DFT results

## rhombohedral Ba1 Ge1 Rh1 Sr1 (R3m)
DFT (PBEsol) results
volume: 33.9 Å³/atom